Computed values

Calculations on ZnAg2SiO4 in #7 (-3% (001) biaxial strain) with DFT-HSE06 yield a computed smallest direct gap of 2.437 eV, an energy relative to the unstrained cell of 7.923 meV/atom and a mean in-plane stress, positive in tension of -3.069 GPa.

With DFT-PBEsol, we obtain for MgZnGeSiP4 in I-4 a formation energy of -0.3 eV per atom.

Calculations on Pb2Pt in #225 (in the unit cell of PtIn2) with DFT-PBEsol (remark: without LO-TO splitting) yield a highest zone-center phonon of 148 cm⁻¹.

Calculations on TlLiC in #216 with DFT-PBEsol yield a longitudinal speed of sound in a polycrystal of 4.226 km/s, a transverse speed of sound in a polycrystal of 2.536 km/s and an elastic Debye temperature of 346.4 K.

With DFT-PBEsol, we obtain for Sc2AlGa in P4/mmm an elastic Debye temperature of 381.4 K.

With rev-vdW-DF2, we obtain for Y3AgGa2 in P4/mmm a computed band gap of 0.0 eV.

Calculations on Al2InNP2 in #119 (-1.5% [001] uniaxial strain) with DFT-r2SCAN yield a mean transverse strain of 0.473 %.

With DFT-PBEsol, we obtain for Cd5SeTe4 in R3m (-3% biaxial strain in the (0001) plane) an energy relative to the unstrained cell of 14.10 meV/atom and a mean in-plane stress, positive in tension of -2.325 GPa.

With HSE12s, we obtain for Na4Au2PSb in Amm2 (remark: doubtful) an electron effective mass of 0.20 electron masses.

With DFT-PBEsol, we obtain for PtIn4 in Pm-3m a density of states within about 0.2 eV of the Fermi level of 0.537 states/eV per atom.

With GFN1-xTB (tight binding), we obtain for ZnPt7 in #225 a lowest optical phonon at the zone centre (negative if imaginary) of 49.96 cm⁻¹.

With DFT-HSE06, we obtain for Ta5NbSi2 in P-4m2 a volume of 17 Å³ per atom.

Calculations on La2Y2ON3 in #6 with DFT-HSE06 yield a formation energy of -2.0 eV per atom.

Calculations on Hf2Co3Al in Cmmm with DFT-PBEsol yield a volume of 14 Å³ per atom.

Calculations on V4CN3 in #35 with PET-OMat-S (machine-learned potential) yield a shear modulus (Hill average) of 247.5 GPa, a Young's modulus (Hill average) of 593.6 GPa, a Poisson's ratio (Hill average) of 0.199, a longitudinal speed of sound in a polycrystal of 10.38 km/s, a transverse speed of sound in a polycrystal of 6.359 km/s and an elastic Debye temperature of 1014 K.

With DFT-r2SCAN, we obtain for Sr2CaBr6 in #166 a computed smallest direct gap of 5.066 eV.

With rev-vdW-DF2, we obtain for BaSrPdZn in R3m (on the lattice of BaSrPdAl) a density of states within about 0.2 eV of the Fermi level of 0.719 states/eV per atom.

With optPBE-vdW, we obtain for RhNiMnSc in #47 a density of states within about 0.4 eV of the Fermi level of 0.510 states/eV per atom, a spin polarisation near the Fermi level of -24.93 %, a largest spin moment on one atom of 3.650 μB and an energy of mixing from ScMnRh2 and ScMnNi2 in the P4/mmm structure of -10.71 meV/atom.

With DFT-HSE06, we obtain for In2CuAgTe4 in #82 (at 1 GPa) a computed band gap of 1.1 eV.

With DFT-HSE06, we obtain for AuNbZr2 in #123 a lowest optical phonon at the zone centre (negative if imaginary) of 99.62 cm⁻¹.

Calculations on Cu2Co in #189 with DFT-r2SCAN yield a density of states within about 0.2 eV of the Fermi level of 1.230 states/eV per atom, a spin polarisation near the Fermi level of -73.49 % and a largest spin moment on one atom of 1.829 μB.

With HLE16, we obtain for CaBa2B2Te2Se4 in #2 a computed smallest direct gap of 2.255 eV.

Calculations on Al3CoCr2 in #123 with DFT-r2SCAN (remark: not the ground state) yield a formation energy of -0.2 eV per atom.

Calculations on CsBe4P3 in P4/mmm with DFT-PBEsol yield a lowest optical phonon at the zone centre (negative if imaginary) of 74.34 cm⁻¹.